Crystal	Symmetry	Theory	Result
hexagonal AgNiNb	P6₃/mmc, No. 194	rVV10	volume 15.5 Å3/atom
ScNiF6	R-3	GGA-PBEsol	N(E) within ~0.2 eV of EF 0.542 states/eV per atom; near-EF spin polarization 99.99 %; largest local spin magnetic moment μ_spin 0.804 μ_B